At the r2SCAN+rVV10 level, RbGeI3 (Pm-3m) shows an electric field gradient V_zz at Rb of 0.00 ×10²¹ V/m², an electric field gradient V_zz at Ge of 0.00 ×10²¹ V/m², an electric field gradient V_zz at I of 48.4 ×10²¹ V/m², a quadrupole asymmetry parameter for iodine of 0.00, an I quadrupolar coupling constant C_Q (absolute value) of 806 MHz and a highest-frequency I NQR line of 242 MHz.